Simulation summary

a free-standing (110) film of 6 cation layers cut from tetragonal (P42/nmc) ZrO2, indexed on a 3.6 × 3.6 × 5.2 Å cell, with 2 H2O taken up on each face per 26 Å² cell; r2SCAN+rVV10 (remark: not checked against measurements); energy with respect to the bulk monoclinic (P21/c) phase and isolated H₂O at 0 K: -1.2 meV per cation; energy of the parent bulk crystal relative to the bulk monoclinic (P21/c) phase: 60.9 meV per cation
unsupported 6-cation-layer HfO₂ (100) slab cleaved from the monoclinic P21/c phase, after adsorption of 3 H₂O per 27 Å² on each of the two surfaces; HSE06 on r2SCAN+rVV10 geometries (remark: not checked against measurements); energy with respect to the bulk monoclinic (P21/c) phase and isolated H₂O at 0 K: -66.6 meV per cation